Simulation summary

[mBEEF] CsLiTeBr6 [#149]: ΔHf = -1.2 eV atom⁻¹
[r2SCAN+rVV10] Cu3AsS4 [I-42m], Sn substituting for As, 1 in 4: energy of substitution = -1.2 eV